DFT results

B3NPAs [P3m1]; DFT (PBE); electron effective mass: 0.32 m0
Mg6CdZnO8 [P4/mmm], +2% [001] uniaxial strain, lateral dimensions fixed; DFT (PBE); electron effective mass: 0.26 m0
LiBeAs [P4/nmm], +2% uniaxial strain along [100]; GLLB-SC; electron effective mass: 0.34 m0
Ag2TaNbO6 [R-3]; DFT (PBE); electron effective mass: 0.45 m0
GeZrTi2O8 [Imm2], on the lattice of HfZrTi2O8; DFT (PBE); electron effective mass: 0.83 m0
Sc4YInN6 [C2/m]; DFT (PBEsol) (remark: doubtful); electron effective mass: 0.32 m0
In3GaSe3S, free-standing 2D crystal; DFT-LDA; electron effective mass: 0.18 m0
ordered Sn0.625Ge0.375O [Imm2]; DFT-LDA (remark: doubtful: the gap is so narrow that the bands may be inverted); electron effective mass: 0.25 m0